Simulation summary

Ca2Pt3AlSi4 (No. 21) was studied in DFT-PBEsol, where its density of states within about 0.4 eV of the Fermi level equals 0.357 states/eV per atom.
CoAuAgSn2 (No. 156) was studied in hybrid DFT (HSE06), where its density of states within about 0.4 eV of the Fermi level equals 0.342 states/eV per atom, its spin polarisation near the Fermi level equals -13.07 % and its largest spin moment on one atom equals 1.440 μB.
Ni substituting for Co in Mg2Co3Ga (R-3m) (1 in 12) was studied in DFT (r2SCAN), where its density of states within about 0.4 eV of the Fermi level equals 0.480 states/eV per atom, its spin polarisation near the Fermi level equals -30.72 %, its net spin moment of the cell equals 15.66 μB and its largest spin moment on one atom equals 1.637 μB.
Within BEEF-vdW, Cl substituting for S in Y6PtTe3S2 (No. 12) (1 in 8) is found to have a density of states within about 0.4 eV of the Fermi level of 0.471 states/eV per atom.
Sc9Ni3PtAu5 (No. 8) (far pair) was studied in DFT-PBEsol, where its density of states within about 0.4 eV of the Fermi level equals 0.760 states/eV per atom and its interaction energy of the pair (negative for attraction) equals -0.110 eV.
A neutral C-site vacancy (site 2 of 3) in Ti3Nb2Al2C3 (No. 160) (40-atom cell) was studied in DFT-PBEsol, where its density of states within about 0.4 eV of the Fermi level equals 0.418 states/eV per atom.
Within r2SCAN+rVV10, Mn substituting for Ti in ordered Hf0.5Ti0.5Ir2Zn (No. 123) (1 in 4) (remark: doubtful: the average over energy may be far from the value at the Fermi level itself, and can even change the other way) is found to have a density of states within about 0.4 eV of the Fermi level of 0.166 states/eV per atom.
Ge substituting for Si in Co2PdSi2 (No. 127) (1 in 12) was studied in DFT (r2SCAN), where its density of states within about 0.4 eV of the Fermi level equals 0.517 states/eV per atom.